Computed values

* vacuum-separated Hf$_{0.5}$Zr$_{0.5}$O$_2$ (001) slab containing 6 cation planes and constructed from the non-centrosymmetric orthorhombic structure (space group Pca2_1), polar axis c, Hf and Zr in alternate planes, 1×2 cell, with 2 × (OH⁻ added on the positive face and H⁺ added on the negative face), doped with 1 Be for Hf and 1 O vacancy per 53 Å² cell, dopants in the outermost cation layer at the polarization's positive face: PBEsol on r2SCAN+rVV10 geometries (remark: the same calculation in r2SCAN+rVV10 missed its lab check; includes a lasting rearrangement of the host; the doped film is only metastable with the dopants in the middle; includes a rearrangement of a face with the dopants in the middle) segregation energy from the film's middle (negative if favorable) -1.063 eV per Be